{"compound": "SiF4 adsorbed on bare Pt(111)", "system": "coverage 0.94 per nm², intact", "method": "r²SCAN+rVV10", "net Bader charge on the adsorbate [e]": -0.04, "work function change on adsorption [eV]": -0.11}
{"compound": "gas-phase DEA reaction TaHF4 + e⁻ → TaHF3 + F⁻", "method": "CCSD(T)//ωB97X-D3(BJ)", "remark": "not checked against measurements", "thermochemical threshold energy at 0 K [eV]": 2.74}
{"compound": "dissociation of adsorbed N2O into adsorbed NO and N on Ru(0001) at an EtCp precoverage of 1.9 nm⁻²", "system": "1.59 nm² cell", "method": "r²SCAN+rVV10//rev-vdW-DF2", "remark": "the same calculation in rev-vdW-DF2 missed its lab check on clean surfaces' barriers", "activation barrier from the adsorbed reactant [eV]": 0.19, "reverse activation barrier from the separately adsorbed products [eV]": 2.03, "energy of the transition state relative to the gas-phase reactant [eV]": -1.67}
{"compound": "substitutional Cl at the O site in a-InGaZnO with In:Ga:Zn = 4:1:1", "system": "charge +1, as a chloride ion, with Cl bonded to Zn at 2.48 Å, Ga at 2.54 Å, In at 2.73 Å, In at 2.79 Å", "method": "r2SCAN", "remark": "a learned potential made the glass", "highest harmonic wavenumber of the defect's atoms, with the host held [cm-1]": 260, "Bader charge of that Cl [e]": -0.69}
{"compound": "gaseous ReCl4", "method": "ωB97M-V//PBE0-D3(BJ)", "remark": "a ground state's spin is unsure", "ground-state spin multiplicity": 4}
{"compound": "amorphous SiO2 with 4.1 OH per nm²", "system": "etch step (*O)2SiF(OH) + HF(g) + NH3(g) → (*O)SiF2(OH) + *OH + NH3(g) (HF breaking the Si-O back bond, with NH3 as the proton's relay), at a site where one Si atom starts bonded to F at 1.59, O at 1.59, O at 1.61, O at 1.63 Å, 1.45 nm² cell", "method": "HSE06-D3(BJ)//r²SCAN+rVV10", "remark": "r2SCAN+rVV10 missed its lab check on barriers; a better way to the gas may need less; one patch of a glass that a learned potential made; one site of one small amorphous model; the reference surface relaxed to a lower form; the surface is metastable, as it has a lower form", "overall barrier (largest rise from any state to a later one, desorption included) [eV]": 1.19}
{"compound": "hydroxylated m-ZrO2(-111) with 4.5 bridging OH/nm²", "system": "reaction O-H* + Hf(NEtMe)4 → O-Hf(NEtMe)3* + HNEtMe (Hf(NEtMe)4 = tetrakis(ethylmethylamido)hafnium), 1.33 nm² cell, gas at 10 Pa", "method": "transition-state theory on rev-vdW-DF2//r²SCAN+rVV10", "remark": "this method missed its lab check on sticking probabilities; includes a rearrangement of the surface; with estimated vibrations", "log10 of the rate constant of the reaction from the adsorbed state in s⁻¹ (250 °C)": 11.3}
{"compound": "bare CoSi2(111), ending in a Si-Co-Si trilayer", "system": "Cl atom (bonded to Si; one of 2 alike) of intact adsorbed SiCl2, coverage 0.91 per nm²", "method": "r²SCAN ΔSCF on r²SCAN+rVV10 geometries", "remark": "not checked against measurements", "core-level Cl 2p3/2 binding-energy shift (relative to Cl bonded to Si in gaseous SiCl2, after adding the adsorbate-free surface's work function) [eV]": -1.93, "initial-state part of the Cl 2p3/2 shift (relative to Cl bonded to Si in gaseous SiCl2, after adding the adsorbate-free surface's work function) [eV]": 0.29, "final-state (screening) part of the Cl 2p3/2 shift (relative to Cl bonded to Si in gaseous SiCl2, after adding the adsorbate-free surface's work function) [eV]": -2.22}
{"compound": "dissociative electron ionisation of an isolated AlCl(OH) molecule giving neutral Al(OH), Cl⁺ and 2 outgoing electrons", "method": "B2GP-PLYP-D3(BJ)//ωB97X-D3(BJ)", "remark": "not checked against measurements", "thermochemical threshold energy at 0 K [eV]": 15.88}
{"compound": "H loss from cyclo[C(CH2CH3)CH2CH2CH2CH2CH]* to the surface, giving cyclo[C(CH2CH3)CH2CH2CH2CHCH]* + H*, on Mo(111)", "method": "RPBE//rev-vdW-DF2", "remark": "not checked against measurements", "reaction energy (each species adsorbed separately) [eV]": -0.41}
{"compound": "gallium nitride GaN", "space_group": "No. 186", "system": "wurtzite structure, in shear on (10-10) along [-12-10], other stresses relaxed", "method": "RPBE", "remark": "the same calculation in r2SCAN missed its lab check", "ideal shear strength (first peak of the true stress) [GPa]": 18.6}
{"compound": "isolated system of one neutral chromium atom and one neutral iodine atom", "system": "lowest electronic state found, relative to the separate atoms", "method": "scalar-relativistic LDA", "remark": "not checked against measurements", "interaction energy (2.2 Å apart) [eV]": -2.891}
{"compound": "isolated Ga atom on substrate-free 1T-HfS2 single layer with a cross-layer S vacancy pair on nearest-neighbour top and bottom sites", "method": "RPBE on r²SCAN+rVV10 geometries", "remark": "not checked against measurements; may not be converged; assumes that the spin changes freely", "barrier to pass through the sheet from where it lands [eV]": 0.84}
{"compound": "a regular Hf-O bond near the interface of amorphous HfO2 on amorphous InGa3Zn2O8", "system": "3.0 Å into the amorphous HfO2 from interface 1, total charge 0, reaction: Hf-O + H2O → Hf-OH + H-O", "method": "r²SCAN+rVV10", "remark": "one path at one site in one model; may include a change elsewhere in the stack; the reactants have a lower arrangement; not checked against measurements", "energy of the initial state relative to the neutral site alone and H2O in the gas [eV]": -0.19}
{"compound": "freestanding HfO2 membrane with (101) faces and 6 cation layers, derived from the tetragonal P42/nmc polymorph", "system": "indexed on a 3.6 × 3.6 × 5.2 Å cell, bare, doped with 2 Al for Hf and 1 O vacancy per 45 Å² cell, dopants in the second cation layer", "method": "LDA on r²SCAN+rVV10 geometries", "remark": "not checked against measurements; the doped film is only metastable", "solution energy (taking up corundum and giving off monoclinic HfO2) [eV per Al]": 0.674, "change on doping in the vacuum-level step (face near the dopants minus far face) [eV]": -0.78}
{"compound": "amorphous InGaZnO4 generated with a cooling rate of 270 K/ps", "system": "O atom (bonded to 2 In, 1 Ga and 1 Zn at 1.91 to 2.30 Å), defect-free, quenched sample 1", "method": "r²SCAN with semicore states", "remark": "such values missed their lab check; a learned potential made the glass", "quadrupole coupling C_Q of ¹⁷O [MHz]": -2.55}
{"compound": "gaseous SnH2Me", "system": "name: dihydrido(methyl)tin", "method": "PBE0-D3(BJ)//ωB97X-D3(BJ)", "remark": "not checked against measurements", "vertical ionization energy [eV]": 7.91, "adiabatic ionization energy [eV]": 7.11, "vertical electron affinity [eV]": 1.04, "adiabatic electron affinity [eV]": 1.65, "anion vertical detachment energy [eV]": 2.06}
{"compound": "gaseous SiHClI2", "system": "name: chlorodiiodosilane", "method": "ωB97M-V//ωB97X-D3(BJ)", "remark": "not checked against measurements", "adiabatic ionization energy (the cation is rearranged) [eV]": 9.38, "adiabatic electron affinity [eV]": 1.29, "anion vertical detachment energy [eV]": 2.63}
{"compound": "gaseous Ta(OEt)5", "system": "name: pentaethoxotantalum", "method": "PBE0-D3(BJ)//ωB97X-D3(BJ)", "remark": "not checked against measurements; the ion is at best metastable", "adiabatic electron affinity [eV]": -0.24, "anion vertical detachment energy [eV]": 0.61}
{"compound": "non-crystalline In–Ga–Zn oxide with [In]:[Ga]:[Zn] = 1:3:2", "system": "Zn atom (bonded to 4 O at 1.90 to 2.10 Å), defect-free, quenched sample 3", "method": "LAK on r²SCAN geometries", "remark": "such values missed their lab check; a learned potential made the glass", "quadrupole coupling C_Q of ⁶⁷Zn [MHz]": 14.9}
{"compound": "TiO2(101) (anatase, clean surface)", "system": "ordered monolayer of the carboxylic acid C3H6O2 (R-COOH → RCOO* + H*, R = ethyl, H* on a surface anion), 3.45 molecules per nm², 2 per cell", "method": "optB88-vdW on rev-vdW-DF2 geometries", "remark": "this kind of calculation missed its lab check; such changes were mostly too negative", "change in work function on coating (the step in the vacuum level, with no band bending) [eV]": -1.38}
{"compound": "aqueous complex formation ([Zn(H2O)6]^2+ + C3H6NO2^- = [Zn(C3H6NO2)(H2O)4]^+ + 2 H2O)", "system": "ligand, in any protonation state: β-alaninate", "method": "PBE0-D3(BJ)/SMD//B3LYP-D4 with 12 explicit outer waters", "remark": "the same calculation in ωB97M-V/SMD missed its lab check; the method's mean absolute error on like measurements is 2.2 log units", "log10 of the binding constant at 25 °C": 7.0}
{"compound": "initially bare rutile SnO2(110), after adsorbing 3.1 HCl per nm²", "system": "reaction HCl(g) → HCl(surface, split or whole), 1.29 nm² cell", "method": "r²SCAN+rVV10", "remark": "not checked against measurements; sensitive to the slab's thickness", "mean reaction energy (from zero up to this coverage) [eV]": -2.35, "mean reaction energy (from 2.3 per nm² up to this coverage) [eV]": -2.02}
{"compound": "gas-phase dissociative attachment (e + MnI(CO) → CO + MnI⁻)", "method": "r²SCAN-D4//ωB97X-D3(BJ)", "remark": "not checked against measurements", "thermochemical threshold energy at 0 K [eV]": -0.27}